Simulation summary

Crystal, Symmetry, Theory, Result
rhombohedral Ca2AuO2Br, #166, HSE, magnetic moment 0.00 μB per atom
trigonal AgInP2Se6, #163, HSE, calculated band gap 1.49 eV
orthorhombic platinum difluoride, #71, HSE, calculated band gap 0.00 eV
orthorhombic AcTe2S, #63, optB86b-vdW, magnetic moment 0.00 μB per atom
trigonal MgCdS2, #156, HSE, calculated band gap 3.06 eV
aragonite CaCO3, Pnma, HSE, magnetic moment 0.00 μB per atom
CoCl2, I-42d, r²SCAN+U, magnetic moment 0.00 μB per atom
Cs4Mn3F12, P2/m, r²SCAN+U, density 4.18 g/cm³; energy above competing phases 61 meV/atom
monoclinic titanium tritelluride, #11, rev-vdW-DF2, volume 26.9 Å³ per atom
orthorhombic Sr3In2P4, #58, r²SCAN, magnetic moment 0.00 μB per atom
hexagonal SrCdIn, #194, r²SCAN, magnetic moment 0.00 μB per atom
Tl2Hg3Se3S, Cc, r²SCAN+rVV10, formation energy -0.33 eV per atom
tetragonal Fe2SnS4, #79, r²SCAN, volume 22.7 Å³ per atom
tetragonal PbAl2S4, #97, r²SCAN+rVV10, magnetic moment 0.00 μB per atom
Sc2O2S, P-3m1, HSE, calculated band gap 3.19 eV
orthorhombic Fr2AgTaS4, #70, HSEsol, calculated band gap 3.45 eV